Computed values

crystal, system, theory, mean Ru–O distance to the ligand's sulphuryl O [Å], mean ruthenium–oxygen distance for inner-sphere water ligands [Å], number of hydrogen bonds donated to outer-sphere water molecules, number of HOH···solute hydrogen bonds from the outer waters
[Ru(HSO₄)(H₂O)₅]+ (solvent: water), "octahedral, singlet, ligand bound by 1 sulfuryl O, protonated at sulfuryl O; ligand, in any protonation state: sulfate", B3LYP-D4/C-PCM with 12 explicit outer waters, 2.137, 2.145, 10, 4